Relaxed structures from a DFT study of Al(N(CH3)2)2(EtCp) adsorbed on Al-terminated Ni2Al3(10-11)

They can include metastable forms and reference structures, such as a clean host or a free molecule. Learned potentials proposed many of the starting structures, and made any amorphous part.

A slab (Al97C11H21N2Ni48), relaxed in rev-vdW-DF2 with the first 80 atoms held:
179
Lattice="14.4624 0 0 -5.5086 13.3723 0 0 0 27.5" pbc="T T F"
Al 3.022 0.398 6
Al 11.372 2.069 6
Al 5.26 3.741 6
Al -0.852 5.412 6
Al 7.498 7.084 6
Al 1.386 8.755 6
Al 9.737 10.427 6
Al 3.625 12.099 6
Al 5.679 1.039 6.108
Al 8.526 1.554 6.054
Al -0.432 2.711 6.108
Al 2.414 3.226 6.054
Al 7.918 4.382 6.108
Al 10.764 4.897 6.054
Al 1.806 6.054 6.108
Al 4.652 6.569 6.054
Al 10.156 7.725 6.108
Al -1.46 8.24 6.054
Al 4.044 9.397 6.108
Al 6.891 9.912 6.054
Al -2.068 11.068 6.108
Al 0.779 11.583 6.054
Al 6.283 12.74 6.108
Al -5.333 13.255 6.054
Ni 1.365 1.507 7.418
Ni 9.716 3.178 7.418
Ni 3.604 4.85 7.418
Ni -2.508 6.521 7.418
Ni 5.842 8.193 7.418
Ni -0.27 9.864 7.418
Ni 8.081 11.536 7.418
Ni 1.969 13.207 7.418
Ni 10.133 0.478 7.528
Ni 4.022 2.149 7.528
Ni 12.372 3.821 7.528
Ni 6.26 5.492 7.528
Ni 0.148 7.164 7.528
Ni 8.498 8.835 7.528
Ni 2.386 10.507 7.528
Ni -3.725 12.178 7.528
Al 5.819 0.945 8.839
Al -0.292 2.617 8.839
Al 8.058 4.288 8.839
Al 1.946 5.96 8.839
Al 10.296 7.631 8.839
Al 4.184 9.303 8.839
Al -1.928 10.974 8.839
Al 6.423 12.646 8.839
Al 2.973 0.43 8.892
Al 8.477 1.587 8.946
Al 11.324 2.102 8.892
Al 2.365 3.258 8.946
Al 5.212 3.773 8.892
Al 10.716 4.929 8.946
Al -0.9 5.445 8.892
Al 4.604 6.601 8.946
Al 7.45 7.116 8.892
Al -1.508 8.273 8.946
Al 1.338 8.788 8.892
Al 6.843 9.944 8.946
Al 9.689 10.459 8.892
Al 0.73 11.616 8.946
Al 3.577 12.131 8.892
Al -5.381 13.287 8.946
Ni 10.275 0.383 10.257
Ni 4.163 2.054 10.257
Ni 12.514 3.726 10.257
Ni 6.402 5.397 10.257
Ni 0.29 7.069 10.257
Ni 8.64 8.74 10.257
Ni 2.529 10.412 10.257
Ni -3.583 12.083 10.257
Ni 12.932 1.025 10.366
Ni 6.82 2.696 10.366
Ni 0.708 4.368 10.366
Ni 9.058 6.04 10.366
Ni 2.946 7.711 10.366
Ni -3.166 9.383 10.366
Ni 5.185 11.054 10.366
Ni -0.927 12.726 10.366
Al 8.607 1.524 11.644
Al 2.486 3.18 11.648
Al 10.842 4.841 11.608
Al 7.375 7.182 11.648
Al 6.952 9.859 11.648
Al -5.251 13.208 11.645
Al 5.802 0.971 11.715
Al -0.317 2.639 11.725
Al 5.14 3.794 11.725
Al 1.92 5.989 11.736
Al 4.74 6.508 11.704
Al -1.403 8.18 11.653
Al 1.275 8.804 11.747
Al 9.639 10.498 11.749
Al -1.975 10.986 11.73
Al 0.858 11.523 11.667
Al 3.533 12.184 11.745
Al 6.395 12.653 11.715
Al 2.941 0.458 11.79
Al 11.299 2.117 11.786
Al 7.993 4.342 11.789
Al -0.932 5.468 11.785
Al 10.234 7.662 11.777
Al 4.111 9.352 11.774
Ni 13.115 0.894 13.2
Ni 0.907 4.256 13.222
Ni 9.309 5.864 13.206
Ni 3.142 7.621 13.225
Ni 5.731 8.233 13.173
Ni -0.37 9.935 13.248
Ni -0.77 12.621 13.206
Ni 1.289 1.575 13.296
Ni 7.04 2.591 13.274
Ni 9.648 3.198 13.273
Ni 3.543 4.959 13.303
Ni -2.578 6.59 13.286
Ni -3.009 9.222 13.293
Ni 5.358 10.902 13.25
Ni 7.975 11.575 13.275
Ni 1.857 13.261 13.257
Al 7.421 6.949 14.177
Al 5.384 3.92 14.347
Al 11.144 4.647 14.314
Al 8.84 1.289 14.405
Al 2.781 3.049 14.405
Al -1.139 8.067 14.427
Al 1.459 8.845 14.411
Al 7.154 9.628 14.444
Al 9.703 10.368 14.417
Al 3.55 11.964 14.412
Al -5.065 13.052 14.418
Al 3.026 0.383 14.517
Al 5.564 1.16 14.453
Al 11.401 2.014 14.508
Al -0.507 2.767 14.475
Al -0.784 5.434 14.496
Al 1.769 6.144 14.492
Al -2.157 11.108 14.489
Al 0.953 11.453 14.494
Al 6.171 12.769 14.452
Al 8.039 4.353 14.703
Al 10.07 7.651 14.676
Al 4.169 9.316 14.731
Al 4.827 6.545 14.798
Al 8.013 6.546 16.592
N 8.116 4.553 16.744
N 9.844 7.375 16.722
C 4.413 8.689 16.697
H 11.178 5.702 16.786
C 4.959 7.22 16.752
H 5.272 11.549 16.808
H 10.176 3.987 16.877
H 5.991 4.624 17.006
H 8.959 9.291 17.044
H 3.4 8.769 17.132
H 6.718 3.008 17.233
H 4.268 6.596 17.348
C 10.959 6.623 17.341
H -2.58 7.23 17.326
H -3.741 9.226 17.331
H 9.03 2.736 17.373
C 9.225 3.824 17.398
C 6.865 4.089 17.405
C 9.773 8.671 17.445
C 5.403 9.508 17.444
C 6.341 7.31 17.524
H 3.028 11.025 17.75
C 5.213 10.962 17.75
C 6.449 8.755 17.872
H 10.736 6.363 18.392
C 3.869 11.282 18.413
H 6.045 11.315 18.383
H 9.337 4.127 18.455
H 6.915 4.266 18.494
H 6.291 6.708 18.457
H 9.597 8.507 18.524
H 7.255 9.167 18.484
H 3.796 12.356 18.642
H 3.746 10.72 19.351

A slab (Al97C11H21N2Ni48), relaxed in rev-vdW-DF2 with the first 80 atoms held:
179
Lattice="14.4624 0 0 -5.5086 13.3723 0 0 0 27.5" pbc="T T F"
Al 3.022 0.398 6
Al 11.372 2.069 6
Al 5.26 3.741 6
Al -0.852 5.412 6
Al 7.498 7.084 6
Al 1.386 8.755 6
Al 9.737 10.427 6
Al 3.625 12.099 6
Al 5.679 1.039 6.108
Al 8.526 1.554 6.054
Al -0.432 2.711 6.108
Al 2.414 3.226 6.054
Al 7.918 4.382 6.108
Al 10.764 4.897 6.054
Al 1.806 6.054 6.108
Al 4.652 6.569 6.054
Al 10.156 7.725 6.108
Al -1.46 8.24 6.054
Al 4.044 9.397 6.108
Al 6.891 9.912 6.054
Al -2.068 11.068 6.108
Al 0.779 11.583 6.054
Al 6.283 12.74 6.108
Al -5.333 13.255 6.054
Ni 1.365 1.507 7.418
Ni 9.716 3.178 7.418
Ni 3.604 4.85 7.418
Ni -2.508 6.521 7.418
Ni 5.842 8.193 7.418
Ni -0.27 9.864 7.418
Ni 8.081 11.536 7.418
Ni 1.969 13.207 7.418
Ni 10.133 0.478 7.528
Ni 4.022 2.149 7.528
Ni 12.372 3.821 7.528
Ni 6.26 5.492 7.528
Ni 0.148 7.164 7.528
Ni 8.498 8.835 7.528
Ni 2.386 10.507 7.528
Ni -3.725 12.178 7.528
Al 5.819 0.945 8.839
Al -0.292 2.617 8.839
Al 8.058 4.288 8.839
Al 1.946 5.96 8.839
Al 10.296 7.631 8.839
Al 4.184 9.303 8.839
Al -1.928 10.974 8.839
Al 6.423 12.646 8.839
Al 2.973 0.43 8.892
Al 8.477 1.587 8.946
Al 11.324 2.102 8.892
Al 2.365 3.258 8.946
Al 5.212 3.773 8.892
Al 10.716 4.929 8.946
Al -0.9 5.445 8.892
Al 4.604 6.601 8.946
Al 7.45 7.116 8.892
Al -1.508 8.273 8.946
Al 1.338 8.788 8.892
Al 6.843 9.944 8.946
Al 9.689 10.459 8.892
Al 0.73 11.616 8.946
Al 3.577 12.131 8.892
Al -5.381 13.287 8.946
Ni 10.275 0.383 10.257
Ni 4.163 2.054 10.257
Ni 12.514 3.726 10.257
Ni 6.402 5.397 10.257
Ni 0.29 7.069 10.257
Ni 8.64 8.74 10.257
Ni 2.529 10.412 10.257
Ni -3.583 12.083 10.257
Ni 12.932 1.025 10.366
Ni 6.82 2.696 10.366
Ni 0.708 4.368 10.366
Ni 9.058 6.04 10.366
Ni 2.946 7.711 10.366
Ni -3.166 9.383 10.366
Ni 5.185 11.054 10.366
Ni -0.927 12.726 10.366
Al -1.378 8.203 11.641
Al 6.973 9.867 11.648
Al 0.859 11.526 11.648
Al 5.798 0.963 11.728
Al 8.606 1.493 11.707
Al 11.23 2.147 11.661
Al 2.476 3.16 11.66
Al 8.041 4.296 11.678
Al 10.851 4.837 11.71
Al -0.946 5.506 11.73
Al 1.915 5.963 11.726
Al 4.727 6.512 11.651
Al 10.274 7.649 11.72
Al 4.161 9.32 11.718
Al -1.975 11.009 11.747
Al 6.394 12.672 11.726
Al -5.221 13.191 11.701
Al 2.941 0.472 11.755
Al -0.363 2.667 11.788
Al 5.166 3.796 11.78
Al 7.408 7.144 11.778
Al 1.313 8.803 11.795
Al 9.639 10.478 11.758
Al 3.527 12.156 11.76
Ni 13.129 0.909 13.138
Ni 6.975 2.573 13.224
Ni 9.221 5.951 13.212
Ni 3.12 7.585 13.219
Ni -2.968 9.269 13.191
Ni 5.37 10.949 13.202
Ni -0.739 12.595 13.181
Ni 1.257 1.526 13.272
Ni 9.568 3.276 13.255
Ni 0.868 4.213 13.253
Ni 3.495 4.896 13.293
Ni -2.642 6.548 13.321
Ni 5.753 8.268 13.283
Ni -0.333 9.905 13.29
Ni 8.018 11.633 13.297
Ni 1.913 13.319 13.348
Al 11.434 2.137 14.19
Al 2.961 0.285 14.421
Al 2.649 2.991 14.433
Al 7.761 4.486 14.37
Al -0.963 5.231 14.353
Al 4.934 6.375 14.421
Al -1.154 7.979 14.4
Al 7.196 9.769 14.41
Al 9.831 10.546 14.429
Al 1.081 11.417 14.424
Al 3.698 12.177 14.423
Al 5.559 1.065 14.484
Al 5.221 3.699 14.488
Al 1.649 6.101 14.461
Al 7.513 7.128 14.491
Al 10.07 7.848 14.468
Al 1.415 8.743 14.52
Al 3.962 9.482 14.467
Al -2.045 11.065 14.544
Al 6.248 12.847 14.503
Al 8.749 1.515 14.705
Al 10.835 4.79 14.707
Al -5.262 13.209 14.742
Al -0.435 2.603 14.783
Al 10.822 2.596 16.594
C -0.02 0.466 16.696
C -0.576 1.932 16.744
N 8.999 1.774 16.752
H 7.675 3.454 16.837
N 10.76 4.583 16.75
H 8.158 10.972 16.825
H 8.704 5.158 16.894
H -1.577 4.498 17.005
H 0.993 0.394 17.134
H 4.364 13.222 17.054
H -2.297 6.116 17.242
H 0.106 2.564 17.341
H 6.969 1.925 17.379
C 7.894 2.53 17.387
C 12.015 5.035 17.409
C 9.658 5.316 17.412
H 9.86 6.403 17.387
C 7.948 13.014 17.437
H 2.605 13.3 17.357
C 9.068 0.473 17.467
C 12.501 1.831 17.509
C 8.156 11.566 17.763
C 12.399 0.386 17.853
H -4.122 11.555 17.868
H 12.542 2.429 18.445
H 8.131 2.784 18.436
H 7.304 11.199 18.36
H 9.253 0.63 18.545
H 11.968 4.853 18.498
H 9.55 5.011 18.469
C 9.475 11.286 18.494
H 6.082 13.34 18.457
H 9.562 10.217 18.739
H 9.538 11.861 19.43

A slab (Al97C11H21N2Ni48), relaxed in rev-vdW-DF2 with the first 80 atoms held:
179
Lattice="14.4624 0 0 -5.5086 13.3723 0 0 0 27.5" pbc="T T F"
Al 3.022 0.398 6
Al 11.372 2.069 6
Al 5.26 3.741 6
Al -0.852 5.412 6
Al 7.498 7.084 6
Al 1.386 8.755 6
Al 9.737 10.427 6
Al 3.625 12.099 6
Al 5.679 1.039 6.108
Al 8.526 1.554 6.054
Al -0.432 2.711 6.108
Al 2.414 3.226 6.054
Al 7.918 4.382 6.108
Al 10.764 4.897 6.054
Al 1.806 6.054 6.108
Al 4.652 6.569 6.054
Al 10.156 7.725 6.108
Al -1.46 8.24 6.054
Al 4.044 9.397 6.108
Al 6.891 9.912 6.054
Al -2.068 11.068 6.108
Al 0.779 11.583 6.054
Al 6.283 12.74 6.108
Al -5.333 13.255 6.054
Ni 1.365 1.507 7.418
Ni 9.716 3.178 7.418
Ni 3.604 4.85 7.418
Ni -2.508 6.521 7.418
Ni 5.842 8.193 7.418
Ni -0.27 9.864 7.418
Ni 8.081 11.536 7.418
Ni 1.969 13.207 7.418
Ni 10.133 0.478 7.528
Ni 4.022 2.149 7.528
Ni 12.372 3.821 7.528
Ni 6.26 5.492 7.528
Ni 0.148 7.164 7.528
Ni 8.498 8.835 7.528
Ni 2.386 10.507 7.528
Ni -3.725 12.178 7.528
Al 5.819 0.945 8.839
Al -0.292 2.617 8.839
Al 8.058 4.288 8.839
Al 1.946 5.96 8.839
Al 10.296 7.631 8.839
Al 4.184 9.303 8.839
Al -1.928 10.974 8.839
Al 6.423 12.646 8.839
Al 2.973 0.43 8.892
Al 8.477 1.587 8.946
Al 11.324 2.102 8.892
Al 2.365 3.258 8.946
Al 5.212 3.773 8.892
Al 10.716 4.929 8.946
Al -0.9 5.445 8.892
Al 4.604 6.601 8.946
Al 7.45 7.116 8.892
Al -1.508 8.273 8.946
Al 1.338 8.788 8.892
Al 6.843 9.944 8.946
Al 9.689 10.459 8.892
Al 0.73 11.616 8.946
Al 3.577 12.131 8.892
Al -5.381 13.287 8.946
Ni 10.275 0.383 10.257
Ni 4.163 2.054 10.257
Ni 12.514 3.726 10.257
Ni 6.402 5.397 10.257
Ni 0.29 7.069 10.257
Ni 8.64 8.74 10.257
Ni 2.529 10.412 10.257
Ni -3.583 12.083 10.257
Ni 12.932 1.025 10.366
Ni 6.82 2.696 10.366
Ni 0.708 4.368 10.366
Ni 9.058 6.04 10.366
Ni 2.946 7.711 10.366
Ni -3.166 9.383 10.366
Ni 5.185 11.054 10.366
Ni -0.927 12.726 10.366
Al 10.84 4.854 11.63
Al 4.735 6.513 11.641
Al -1.373 8.181 11.639
Al 0.864 11.532 11.635
Al 5.816 0.947 11.709
Al 8.618 1.476 11.711
Al 11.268 2.156 11.72
Al -0.327 2.634 11.727
Al 2.479 3.165 11.655
Al 8.045 4.302 11.678
Al 1.91 5.964 11.724
Al 10.276 7.648 11.711
Al 4.182 9.319 11.705
Al 6.974 9.882 11.65
Al 9.649 10.471 11.746
Al -1.968 10.998 11.73
Al -5.236 13.186 11.686
Al 2.937 0.47 11.756
Al 5.159 3.799 11.772
Al -0.933 5.465 11.791
Al 7.417 7.148 11.777
Al 1.313 8.808 11.788
Al 3.537 12.145 11.834
Al 6.356 12.685 11.783
Ni 13.082 0.893 13.158
Ni 6.943 2.611 13.166
Ni 9.576 3.233 13.236
Ni 9.248 5.933 13.2
Ni 3.121 7.577 13.183
Ni -2.965 9.254 13.184
Ni 8.056 11.597 13.224
Ni -0.752 12.6 13.159
Ni 1.253 1.549 13.266
Ni 0.857 4.224 13.255
Ni 3.499 4.898 13.286
Ni -2.596 6.56 13.277
Ni 5.771 8.257 13.271
Ni -0.343 9.907 13.269
Ni 5.37 10.979 13.301
Ni 1.94 13.314 13.402
Al 11.215 1.857 14.332
Al 2.98 0.311 14.437
Al 5.542 1.082 14.43
Al 2.669 2.997 14.422
Al 7.789 4.492 14.385
Al 11.072 4.612 14.365
Al 4.936 6.385 14.412
Al -1.183 8.04 14.421
Al 3.962 9.44 14.417
Al 7.219 9.75 14.395
Al 9.822 10.495 14.423
Al 1.061 11.41 14.375
Al -0.602 2.683 14.537
Al 5.239 3.726 14.491
Al -0.856 5.367 14.509
Al 1.722 6.1 14.483
Al 7.531 7.109 14.495
Al 10.091 7.805 14.457
Al 1.421 8.751 14.513
Al -2.07 11.081 14.516
Al 3.705 12.165 14.648
Al -5.179 13.18 14.645
Al 8.517 1.657 14.715
Al 6.527 12.657 14.746
C 14.159 0.069 16.563
Al 10.169 0.58 16.62
H 10.194 3.322 16.719
H 5.597 10.954 16.727
N 3.834 12.158 16.742
C 7.185 12.952 16.732
N 8.639 1.866 16.751
C -0.367 1.504 16.948
H 1.763 12.63 16.895
H 6.705 0.981 17.031
H 0.53 2.13 17.016
H 8.564 3.992 16.992
C 9.234 3.138 17.219
H -5.097 12.898 17.213
H 4.122 10.124 17.27
C 4.676 11.08 17.305
H 7.171 11.988 17.257
H 6.811 2.697 17.427
H 11.995 3.795 17.396
H 2.192 10.983 17.382
C 2.523 12.036 17.413
C 11.949 0.699 17.549
C 7.357 1.739 17.481
C 12.895 1.866 17.498
H -0.048 4.3 17.602
C 12.599 3.2 18.11
H 9.402 3.113 18.311
H 4.941 11.284 18.359
H 7.518 1.491 18.545
C -0.638 4.03 18.492
H 2.57 12.353 18.471
H 11.813 0.437 18.624
H 11.948 3.045 18.989
H -0.944 4.969 18.974
H 0.019 3.482 19.184

A slab (Al97C11H21N2Ni48), relaxed in rev-vdW-DF2 with the first 80 atoms held:
179
Lattice="14.4624 0 0 -5.5086 13.3723 0 0 0 27.5" pbc="T T F"
Al 3.022 0.398 6
Al 11.372 2.069 6
Al 5.26 3.741 6
Al -0.852 5.412 6
Al 7.498 7.084 6
Al 1.386 8.755 6
Al 9.737 10.427 6
Al 3.625 12.099 6
Al 5.679 1.039 6.108
Al 8.526 1.554 6.054
Al -0.432 2.711 6.108
Al 2.414 3.226 6.054
Al 7.918 4.382 6.108
Al 10.764 4.897 6.054
Al 1.806 6.054 6.108
Al 4.652 6.569 6.054
Al 10.156 7.725 6.108
Al -1.46 8.24 6.054
Al 4.044 9.397 6.108
Al 6.891 9.912 6.054
Al -2.068 11.068 6.108
Al 0.779 11.583 6.054
Al 6.283 12.74 6.108
Al -5.333 13.255 6.054
Ni 1.365 1.507 7.418
Ni 9.716 3.178 7.418
Ni 3.604 4.85 7.418
Ni -2.508 6.521 7.418
Ni 5.842 8.193 7.418
Ni -0.27 9.864 7.418
Ni 8.081 11.536 7.418
Ni 1.969 13.207 7.418
Ni 10.133 0.478 7.528
Ni 4.022 2.149 7.528
Ni 12.372 3.821 7.528
Ni 6.26 5.492 7.528
Ni 0.148 7.164 7.528
Ni 8.498 8.835 7.528
Ni 2.386 10.507 7.528
Ni -3.725 12.178 7.528
Al 5.819 0.945 8.839
Al -0.292 2.617 8.839
Al 8.058 4.288 8.839
Al 1.946 5.96 8.839
Al 10.296 7.631 8.839
Al 4.184 9.303 8.839
Al -1.928 10.974 8.839
Al 6.423 12.646 8.839
Al 2.973 0.43 8.892
Al 8.477 1.587 8.946
Al 11.324 2.102 8.892
Al 2.365 3.258 8.946
Al 5.212 3.773 8.892
Al 10.716 4.929 8.946
Al -0.9 5.445 8.892
Al 4.604 6.601 8.946
Al 7.45 7.116 8.892
Al -1.508 8.273 8.946
Al 1.338 8.788 8.892
Al 6.843 9.944 8.946
Al 9.689 10.459 8.892
Al 0.73 11.616 8.946
Al 3.577 12.131 8.892
Al -5.381 13.287 8.946
Ni 10.275 0.383 10.257
Ni 4.163 2.054 10.257
Ni 12.514 3.726 10.257
Ni 6.402 5.397 10.257
Ni 0.29 7.069 10.257
Ni 8.64 8.74 10.257
Ni 2.529 10.412 10.257
Ni -3.583 12.083 10.257
Ni 12.932 1.025 10.366
Ni 6.82 2.696 10.366
Ni 0.708 4.368 10.366
Ni 9.058 6.04 10.366
Ni 2.946 7.711 10.366
Ni -3.166 9.383 10.366
Ni 5.185 11.054 10.366
Ni -0.927 12.726 10.366
Al 8.608 1.503 11.648
Al 2.506 3.164 11.641
Al 4.726 6.512 11.643
Al 6.967 9.86 11.649
Al -5.253 13.211 11.638
Al 5.79 0.966 11.731
Al -0.333 2.644 11.725
Al 8.052 4.298 11.709
Al 10.867 4.845 11.715
Al -0.955 5.482 11.717
Al 1.909 5.986 11.723
Al -1.374 8.166 11.717
Al 4.153 9.323 11.71
Al -1.942 10.976 11.713
Al 0.857 11.526 11.65
Al 6.397 12.665 11.702
Al 2.94 0.444 11.78
Al 11.276 2.13 11.776
Al 5.186 3.799 11.78
Al 7.394 7.137 11.759
Al 10.251 7.662 11.762
Al 1.293 8.82 11.777
Al 9.646 10.505 11.752
Al 3.545 12.153 11.789
Ni 0.895 4.244 13.146
Ni 13.113 0.926 13.193
Ni 7.005 2.567 13.207
Ni 9.214 5.933 13.198
Ni 3.107 7.584 13.192
Ni -3.008 9.273 13.209
Ni 5.355 10.94 13.217
Ni -0.74 12.606 13.203
Ni 1.296 1.561 13.27
Ni 9.665 3.3 13.341
Ni 3.528 4.897 13.273
Ni -2.6 6.582 13.28
Ni 5.724 8.261 13.26
Ni -0.403 9.864 13.347
Ni 7.971 11.622 13.255
Ni 1.895 13.255 13.293
Al -0.846 5.401 14.344
Al 8.869 1.374 14.402
Al 7.8 4.455 14.424
Al 4.915 6.39 14.427
Al 7.156 9.737 14.417
Al 9.715 10.431 14.436
Al -2.18 11.151 14.43
Al 1.059 11.345 14.411
Al 6.17 12.86 14.435
Al -5.06 13.076 14.412
Al 3.062 0.418 14.493
Al 5.648 1.06 14.504
Al 11.466 2.208 14.462
Al -0.43 2.757 14.507
Al 2.638 3.077 14.452
Al 5.258 3.698 14.49
Al 1.755 6.042 14.5
Al 7.483 7.101 14.454
Al 1.305 8.629 14.466
Al 3.908 9.443 14.455
Al 3.637 12.079 14.512
Al 10.049 7.787 14.568
Al 10.903 4.928 14.758
Al -1.424 8.096 14.761
H 7.006 10.226 16.747
N 10.845 5.213 16.791
N -1.719 8.019 16.782
H 9.414 3.63 16.89
Al 10.854 7.254 16.902
H -2.53 9.993 16.851
H 8.709 5.288 16.957
H -1.57 4.676 17.102
H -0.461 6.319 17.089
H -0.763 9.896 17.128
C 9.553 4.658 17.277
C -1.732 9.402 17.325
H 8.809 11.92 17.268
H 11.736 3.393 17.478
C 11.904 4.484 17.534
C -0.664 7.299 17.536
H 0.284 7.866 17.512
H 7.179 12.566 17.569
C 7.334 10.406 17.805
C 7.912 11.813 17.9
C 8.257 9.306 18.226
H -4.21 10.223 18.156
C 9.634 9.346 18.326
H 9.539 4.603 18.376
H -1.901 9.402 18.415
H 6.396 10.34 18.384
H 11.903 4.78 18.599
H -0.962 7.167 18.592
H 6.78 7.662 18.637
C 7.82 7.99 18.609
C 10.129 8.015 18.716
H 8.202 12.047 18.936
C 8.915 7.237 18.964
H 8.89 6.239 19.391
H 10.972 7.932 19.419

A slab (Al97C11H21N2Ni48), relaxed in rev-vdW-DF2 with the first 80 atoms held:
179
Lattice="14.4624 0 0 -5.5086 13.3723 0 0 0 27.5" pbc="T T F"
Al 3.022 0.398 6
Al 11.372 2.069 6
Al 5.26 3.741 6
Al -0.852 5.412 6
Al 7.498 7.084 6
Al 1.386 8.755 6
Al 9.737 10.427 6
Al 3.625 12.099 6
Al 5.679 1.039 6.108
Al 8.526 1.554 6.054
Al -0.432 2.711 6.108
Al 2.414 3.226 6.054
Al 7.918 4.382 6.108
Al 10.764 4.897 6.054
Al 1.806 6.054 6.108
Al 4.652 6.569 6.054
Al 10.156 7.725 6.108
Al -1.46 8.24 6.054
Al 4.044 9.397 6.108
Al 6.891 9.912 6.054
Al -2.068 11.068 6.108
Al 0.779 11.583 6.054
Al 6.283 12.74 6.108
Al -5.333 13.255 6.054
Ni 1.365 1.507 7.418
Ni 9.716 3.178 7.418
Ni 3.604 4.85 7.418
Ni -2.508 6.521 7.418
Ni 5.842 8.193 7.418
Ni -0.27 9.864 7.418
Ni 8.081 11.536 7.418
Ni 1.969 13.207 7.418
Ni 10.133 0.478 7.528
Ni 4.022 2.149 7.528
Ni 12.372 3.821 7.528
Ni 6.26 5.492 7.528
Ni 0.148 7.164 7.528
Ni 8.498 8.835 7.528
Ni 2.386 10.507 7.528
Ni -3.725 12.178 7.528
Al 5.819 0.945 8.839
Al -0.292 2.617 8.839
Al 8.058 4.288 8.839
Al 1.946 5.96 8.839
Al 10.296 7.631 8.839
Al 4.184 9.303 8.839
Al -1.928 10.974 8.839
Al 6.423 12.646 8.839
Al 2.973 0.43 8.892
Al 8.477 1.587 8.946
Al 11.324 2.102 8.892
Al 2.365 3.258 8.946
Al 5.212 3.773 8.892
Al 10.716 4.929 8.946
Al -0.9 5.445 8.892
Al 4.604 6.601 8.946
Al 7.45 7.116 8.892
Al -1.508 8.273 8.946
Al 1.338 8.788 8.892
Al 6.843 9.944 8.946
Al 9.689 10.459 8.892
Al 0.73 11.616 8.946
Al 3.577 12.131 8.892
Al -5.381 13.287 8.946
Ni 10.275 0.383 10.257
Ni 4.163 2.054 10.257
Ni 12.514 3.726 10.257
Ni 6.402 5.397 10.257
Ni 0.29 7.069 10.257
Ni 8.64 8.74 10.257
Ni 2.529 10.412 10.257
Ni -3.583 12.083 10.257
Ni 12.932 1.025 10.366
Ni 6.82 2.696 10.366
Ni 0.708 4.368 10.366
Ni 9.058 6.04 10.366
Ni 2.946 7.711 10.366
Ni -3.166 9.383 10.366
Ni 5.185 11.054 10.366
Ni -0.927 12.726 10.366
Al 11.209 2.18 11.603
Al 4.727 6.518 11.649
Al -1.376 8.198 11.641
Al 0.849 11.522 11.64
Al 5.785 0.966 11.732
Al 8.599 1.487 11.707
Al 2.478 3.159 11.66
Al 8.036 4.304 11.671
Al 10.854 4.857 11.707
Al -0.938 5.5 11.742
Al 1.916 5.965 11.726
Al 10.264 7.656 11.735
Al 4.166 9.328 11.726
Al 6.974 9.877 11.657
Al 9.641 10.484 11.747
Al -1.968 11.003 11.74
Al 3.51 12.145 11.741
Al -5.238 13.193 11.664
Al 2.938 0.462 11.76
Al -0.37 2.656 11.787
Al 5.162 3.801 11.773
Al 7.408 7.15 11.779
Al 1.316 8.803 11.802
Al 6.358 12.699 11.786
Ni 13.143 0.876 13.166
Ni 6.969 2.581 13.217
Ni 9.547 3.29 13.248
Ni 9.228 5.944 13.223
Ni 3.127 7.59 13.228
Ni -2.962 9.258 13.191
Ni -0.732 12.59 13.19
Ni 1.273 1.536 13.266
Ni 0.859 4.205 13.251
Ni 3.495 4.902 13.285
Ni -2.628 6.538 13.323
Ni 5.749 8.27 13.283
Ni -0.335 9.909 13.296
Ni 5.391 10.974 13.251
Ni 8.022 11.614 13.284
Ni 1.908 13.312 13.322
Al 11.357 2.049 14.097
Al 3.019 0.341 14.44
Al 2.629 3.028 14.447
Al 7.729 4.509 14.36
Al -0.945 5.232 14.376
Al 4.956 6.364 14.413
Al -1.151 7.982 14.403
Al 7.159 9.777 14.433
Al 9.798 10.461 14.412
Al 1.14 11.394 14.399
Al 3.76 12.264 14.374
Al 5.597 1.051 14.498
Al 5.205 3.683 14.481
Al 1.658 6.096 14.463
Al 7.531 7.153 14.49
Al 10.112 7.802 14.5
Al 1.415 8.735 14.53
Al 3.945 9.52 14.463
Al -2.081 11.085 14.52
Al -5.131 13.132 14.583
Al 8.682 1.52 14.696
Al -0.489 2.573 14.733
Al 10.878 4.746 14.691
Al 6.391 12.821 14.751
Al 10.706 2.51 16.501
N 8.896 1.75 16.745
C -0.71 1.897 16.706
N 10.758 4.469 16.744
C 0.089 0.634 16.849
C 6.812 13.275 16.791
H 7.608 3.455 16.852
H 8.721 5.111 16.859
H -1.591 4.321 17.013
H 8.101 10.756 16.956
C 8.228 12.898 16.99
H 4.211 13.172 17
H 1.161 0.622 17.065
C 12.307 1.431 17.147
H 9.724 11.388 17.292
H 6.88 1.936 17.391
C 7.815 2.524 17.395
H -0.308 2.677 17.374
C 9.669 5.225 17.4
H -2.276 5.926 17.375
H 9.91 6.304 17.397
H 6.135 12.666 17.409
H 2.484 13.307 17.41
C 8.967 0.451 17.461
C 12.011 4.839 17.454
C 8.651 11.554 17.492
H 12.297 1.483 18.264
H 8.068 2.767 18.444
H 9.528 4.905 18.448
H 9.226 0.602 18.525
H 11.945 4.573 18.525
C 8.379 11.416 18.999
H 7.311 11.549 19.224
H 8.679 10.418 19.349
H 8.944 12.168 19.57
